Calculated properties

formula	symmetry	theory	shear modulus G [GPa]	Young's modulus (Y) [GPa]
Ba3Ga3Ge2NbO14	P321	PBEsol	42	110
KAuC	Cmcm	r²SCAN	19	49
Sr2Pd12P7	P-3	r²SCAN	33	91
zircon-type dysprosium vanadate	-	r²SCAN	55	146
BeAg2SiTe4	I-4	r²SCAN	20	53
Nb3MnO6	C2/m	r²SCAN	83	218
GeSi2C3	Cmc21	r²SCAN	188	437
In3Mg20Nd6	R-3m	r²SCAN	30	74